Calculated properties

Compound; System; Functional; Remark; log10 of the desorption rate constant in s⁻¹ at 200 °C; log10 of the desorption rate constant in s⁻¹ at 300 °C; log10 of the desorption rate constant in s⁻¹ at 400 °C
AlH2F on Rh(111); -; detailed balance with unit sticking on rev-vdW-DF2; "this method missed its lab check on binding energies; a bond is so stretched that an adsorbate may be little more than its pieces"; -21.0; -14.6; -10.1
CH3C(CH3)C(CH3)CH3 adsorbed on Ru(10-15); -; detailed balance with unit sticking on rev-vdW-DF2; this method missed its lab check on binding energies; -2.3; 1.3; 3.8
NO on Mo(321); -; detailed balance with unit sticking on rev-vdW-DF2; "this method missed its lab check on binding energies; some starts fell apart, so it may be short-lived"; -21.2; -14.6; -9.9
Ir(Me-amd)(CO)2 adsorbed on Ir(111); Me-amd: N,N'-dimethylacetamidinate; detailed balance with unit sticking on r²SCAN+rVV10//rev-vdW-DF2; the same calculation in rev-vdW-DF2 missed its lab check on binding energies; -22.7; -15.5; -10.4
HN(CH3)2 adsorbed on Mo/Si-terminated tetragonal MoSi2(110); -; detailed balance with unit sticking on optB88-vdW//rev-vdW-DF2; the same calculation in rev-vdW-DF2 missed its lab check on binding energies; 3.2; 5.6; 7.2
Al(Me-amd)(CH3)2 adsorbed on Al-terminated θ-CuAl2(001); Me-amd: N,N'-dimethylacetamidinate; detailed balance with unit sticking on optB88-vdW//rev-vdW-DF2; "the same calculation in rev-vdW-DF2 missed its lab check on binding energies; some starts fell apart, so it may be short-lived"; 1.7; 5.2; 7.6
O2 on the Ni/Si-terminated (111) surface of NiSi; -; detailed balance with unit sticking on rev-vdW-DF2; this method missed its lab check on binding energies; -16.6; -10.8; -6.8
cyclo[CH2CH2CH2CH2CHCH] adsorbed on WSi2(112), tetragonal polymorph, Si-terminated; -; detailed balance with unit sticking on r²SCAN+rVV10//rev-vdW-DF2; the same calculation in rev-vdW-DF2 missed its lab check on binding energies; 2.2; 4.9; 6.8
Ti(N(CH3)2)3Cp adsorbed on Si/Ti-terminated C54-TiSi2(131) (axes a < b < c); -; detailed balance with unit sticking on r²SCAN+rVV10//rev-vdW-DF2; "the same calculation in rev-vdW-DF2 missed its lab check on binding energies; some starts fell apart, so it may be short-lived"; -2.1; 1.7; 4.3